Computed values

At the r2SCAN+rVV10 level, MgSeO4 in Cmcm shows a magnetic moment per atom of 0.00 μB per atom.
At the r2SCAN+rVV10 level, Sr3Ga2As4 in C2/c shows a magnetic moment per atom of 0.00 μB per atom.
According to r2SCAN+rVV10, the (201) surface of orthorhombic Y4ZnTe3 in Cmmm has a specific surface energy of 0.71 J m-2.
According to r2SCAN+rVV10, orthorhombic BiIn2Se4 in Imma has a bulk modulus B of 53 GPa.
At the r2SCAN meta-GGA level, the (301) surface of orthorhombic CaGe6N8 in Imm2 shows a specific surface energy of 1.47 J m-2.
According to r2SCAN+rVV10, cubic Sc3MgAu4 in Im-3m has a magnetic moment per atom of 0.00 μB per atom.
According to r2SCAN+U, monoclinic Cu2Ti3O8 in C2/m has a bulk modulus B of 143 GPa.
At the r2SCAN meta-GGA level, orthorhombic YAlGe in Cmcm shows an intrinsic resistivity at 300 K of 18.3 micro-ohm cm.
According to G0W0@r2SCAN, orthorhombic ScHf in Pmma (start: r²SCAN) has a G0W0 electron lifetime at 2 eV of 4.3 fs, an electron inelastic mean free path λ at 2 eV in the G0W0 approximation of 1.0 nm, a G0W0 hole lifetime at 2 eV of 1.8 fs, a hole IMFP at 2 eV (G0W0) of 0.7 nm and an electron inelastic mean free path λ at 5 eV in the G0W0 approximation of 0.3 nm.
At the r2SCAN+U+rVV10 level, PbMn2Cl6 in P-31m shows a computed minimum direct energy gap of 4.04 eV.
At the perturbation theory (r2SCAN) level, Li2PdO2 in Immm shows an electronic contribution to the dielectric constant as entered in AMSET of 4.9.
At the Boltzmann equation in PBEsol level, monoclinic Ag2InAlSe2S2 in C2 (temperature: 300) shows an average lattice thermal conductivity at room temperature from the Boltzmann transport equation (PBEsol) of 0.56 W/m·K, a lowest directional κL at room temperature from the PBEsol phonon Boltzmann transport equation of 0.47 W/m·K, a PBEsol-BTE phonon thermal conductivity anisotropy factor (maximum/minimum) at room temperature of 1.46, a PBEsol-BTE average phonon linewidth normalized by frequency at room temperature of 5.38 % and a fraction of lattice thermal conductivity due to wave-like tunneling at room temperature from the Boltzmann transport equation with PBEsol of 18.88 %.
At the r2SCAN meta-GGA level, orthorhombic CdAlSbTe in Pmm2 shows a magnetic moment per atom of 0.00 μB per atom.
According to r2SCAN meta-GGA, Ti2Ga3Al in Cmmm has a magnetic moment per atom of 0.00 μB per atom.
At the r2SCAN+rVV10 level, hexagonal TiRhGa in P6_3/mmc shows a formation energy per atom of -0.80 eV per atom.
According to HSE06 hybrid DFT, orthorhombic Dy2(CN2)NCl in Cmmm (remark: 4f levels left out) has a computed minimum direct energy gap of 3.73 eV and a computed band gap in the presence of spin-orbit coupling of 2.86 eV.